Sr3CaSn4O12 (Pm, #6) / r2SCAN / centroid of the Sr-projected phonon DOS: 142 cm⁻¹ / centroid of the Ca-projected phonon DOS: 185 cm⁻¹ / centroid of the Sn-projected phonon DOS: 220 cm⁻¹ / centroid of the O-projected phonon DOS: 405 cm⁻¹
Sb2O2(CO3) (Cm, #8) / r²SCAN+rVV10 and r²SCAN / effective LO phonon energy ħω_LO: 53 meV
Ba2MnNbO6 (I4/mmm, #139), calculated at 600 K / r²SCAN+U / median MFP of heat-carrying phonons: 7.7 nm / median phonon group velocity (heat-carrying modes): 3.1 km s⁻¹ / median heat-carrier lifetime: 2.9 ps
SiS2 (Pna21, #33), calculated at 300 K / r2SCAN / phonon frequency below which 50% of the heat is carried for a grain size of 100 nm: 77 cm⁻¹ / phonon frequency below which 90% of the heat is carried for a grain size of 100 nm: 228 cm⁻¹